Calculated properties

| Compound | Symmetry | System | Theory | Remark | Result |
|---|---|---|---|---|---|
| silicon (Si) | Fd-3m, cubic | beryllium interstitial at the Lomer edge dislocation, Burgers vector 1/2⟨110⟩, line along ⟨110⟩, glide plane (001), core structure: 5/7 ring, one defect per 15.4 Å of line | r²SCAN | the crystal between the cell's cores is strongly sheared | shortest interatomic distance from Be in the bulk crystal (charge state +1) 2.29 angstrom; Löwdin partial charge of Be in the bulk for the +1 charge state 1.52 e; m_Hirshfeld(Be) in the bulk, q = +1 0.21 μB |
| amorphous Al2O3 with 7.2 OH per nm² | - | O atom (bonded to C and Si, and to Al of the surface) of intact adsorbed SiPh(OMe)3, coverage 0.45 per nm² | r2SCAN+rVV10 | one small patch, and a learned potential made the glass; the surface is metastable, as it has a lower form | length of the O–C bond 1.47 angstrom; length of the O–Si bond 1.70 angstrom; distance from adsorbate O to the bonded surface Al atom 2.03 angstrom; vertical offset Δz from the highest non-H atom of the pre-adsorption surface 0.0 angstrom |
| (-111)-oriented monoclinic HfO2 after surface hydroxylation (2.3 × 10¹⁴ terminal and 2.3 × 10¹⁴ bridging OH groups/cm²) | - | O atom (bonded to C and Hf, and to Hf of the surface; one of 2 alike) of intact adsorbed Hf(OiPr)4, at a coverage of 0.57/nm² | PBEsol ΔSCF on r2SCAN+rVV10 geometries | its lab check passed, but had no case like this | EB(O 1s) (adsorbate-free surface E_vac = 0, calibrated to one experimental line) 536.35 eV; O 1s core-level shift with respect to the substrate line 1.00 eV |
| H elimination from adsorbed Rh(hfac)(CO)2, Rh(hfac)(CO)2* → Rh(CF3C(O)CC(CF3)O)(CO)2* + H*, on Rh(111) at an Zn precoverage of 15.9 nm⁻² | - | 1.57 nm² cell, hfac: hexafluoroacetylacetonate | RPBE//rev-vdW-DF2 | the barrier may be too high, as the path starts above the reactants' lowest state; the reactant is unbound in this method, so this means little | activation energy (Ea) relative to the adsorbed reactant state 2.81 eV |